First-principles data

Crystal, Space group, System, Functional, Result
LaPd2Al, #166, -, PET-OMat-S (machine-learned potential), lowest q = 0 optical phonon frequency ν_opt (minus sign if imaginary) 89.74 cm^-1
CsAgSeF6, #149, on the lattice of CsKSeF6, r2SCAN, "lowest q = 0 optical phonon frequency ν_opt (minus sign if imaginary) -138.3 cm^-1; relative permittivity εr (electronic contribution, averaged over directions) 2.223; static refractive index n(0) averaged over directions 1.491; Δn (ne − no) -0.102"
Ti4Ta4SiGe3, #38, +1.2% biaxial strain in the (100) plane, PBEsol, lowest q = 0 optical phonon frequency ν_opt (minus sign if imaginary) -47.48 cm^-1
ZrGa2, P6/mmm, +1.5% shear strain between [0001] and [11-20], HSE06, lowest q = 0 optical phonon frequency ν_opt (minus sign if imaginary) 13.03 cm^-1